## ZrTaSnS6, sheet
DFT (PBEsol) results
remark: doubtful: it includes the strain energy of another functional's geometry
formation energy: -0.99 eV/atom

## β-Y2Si2O7
MACE-MPA-0+D3(BJ) (machine-learned potential) results
formation energy: -3.46 eV/atom

## CdMnTe2 (P-3m1, No. 164)
DFT (PBEsol) results
formation energy: -0.06 eV/atom

## Cr2In (I4/mmm)
SevenNet-l3i5 (machine-learned potential) results
formation energy: 0.23 eV/atom

## ordered Sn0.5Ge0.5 (F-43m, No. 216)
DFT (PBE) results
formation energy: 0.03 eV/atom

## Ti2TaPd3Si3 (Amm2, No. 38)
SevenNet-0 (machine-learned potential) results
formation energy: -0.79 eV/atom

## cubic BaF2
WC results
formation energy: -4.06 eV/atom
measured: formation enthalpy -286.9 kcal/mol (single crystal, 298 K)

## ordered Cd0.5Zn0.5Te (P3m1, No. 156)
DFT (PBEsol) results
formation energy: -0.37 eV/atom

## BiInSe3 (R3m, No. 160)
MACE-MPA-0+D3(BJ) (machine-learned potential) results
formation energy: -0.50 eV/atom

## CoNiSi2 (P21)
DFT (LDA) results
remark: doubtful: it includes the strain energy of another functional's geometry
formation energy: -0.63 eV/atom

## Te3Se5 (Pm-3m, No. 221)
PBE+D3 results
formation energy: 0.09 eV/atom

## HfSi2GeO8 (P-1)
DFT (LDA) results
formation energy: -2.96 eV/atom